Simulation summary

* Ag2BiAsO6 (space group R3, no. 146), constrained to the Ag2BiSbO6 lattice: DFT (LDA) mean nearest-neighbour (NN) spacing 1.990 Å, average nearest-neighbor distance at the 6-coordinate As site 1.891 Å
* NaNbO3 (space group Amm2, no. 38), uniaxially strained by -3% along [010], zero transverse strain: DFT-PBEsol mean nearest-neighbour (NN) spacing 2.012 Å, minimum distance from Nb to its nearest neighbors 1.869 Å, maximum distance from Nb to its first-shell neighbors 2.059 Å
* Si3GeSn2 (space group Imm2, no. 44), (001) plane strained biaxially by +1.5%, remaining dimensions unchanged: DFT-PBEsol mean nearest-neighbour (NN) spacing 2.523 Å, minimum distance from Ge to its nearest neighbors 2.475 Å, maximum distance from Ge to its first-shell neighbors 2.631 Å
* Li2PbO3 (space group Cmc2_1, no. 36), constrained to the Li2GeO3 lattice: DFT-PBEsol mean nearest-neighbour (NN) spacing 1.859 Å, average nearest-neighbor distance at the 4-coordinate Pb site 2.068 Å
* ordered AuAl0.5Ga0.5S0.5Se1.5 (space group P3m1, no. 156), constrained to the In2AlGaSSe3 lattice: PBE+D3(BJ) mean nearest-neighbour (NN) spacing 2.464 Å, average nearest-neighbor distance at the 4-coordinate Au site 2.489 Å
* Sc2Ga2As3N (space group I4/mmm, no. 139), constrained to the Sc2In2As3N lattice: DFT-PBEsol mean nearest-neighbour (NN) spacing 2.416 Å, average distance from the Ga site to the atoms in its nearest-neighbour shell 2.003 Å
* AgBiO2 (space group P4mm, no. 99), constrained to the AuBiO2 lattice: DFT-PBE mean nearest-neighbour (NN) spacing 2.285 Å, average nearest-neighbor distance at the 4-coordinate Ag site 2.343 Å
* CoZrNi2Si4 (space group Pm), on the lattice of CoPtNi2Si4: DFT-PBEsol mean nearest-neighbour (NN) spacing 2.267 Å, average nearest-neighbor distance at the 10-coordinate Zr site 2.807 Å
* RuCuAl2 (space group Cmme, no. 67), [010], [001] shear strain component = +1.5%: DFT-PBE mean nearest-neighbour (NN) spacing 2.558 Å, minimum distance from Ru to its nearest neighbors 2.567 Å, maximum distance from Ru to its first-shell neighbors 3.191 Å
* LiBiO3 (space group R-3c, no. 167), constrained to the LiNbO3 lattice: DFT-PBEsol mean nearest-neighbour (NN) spacing 1.825 Å, average nearest-neighbor distance at the 6-coordinate Bi site 2.048 Å
* ordered Hf0.6Ti0.4N (space group R-3m, no. 166), uniaxially strained by +1% along [11-20], zero transverse strain: DFT-PBE mean nearest-neighbour (NN) spacing 2.206 Å, minimum distance from Ti to its nearest neighbors 2.177 Å, maximum distance from Ti to its first-shell neighbors 2.210 Å
* MoSiAs (space group P4/nmm, no. 129), constrained to the NbSiAs lattice: DFT-PBE mean nearest-neighbour (NN) spacing 2.601 Å, average nearest-neighbor distance at the 9-coordinate Mo site 2.699 Å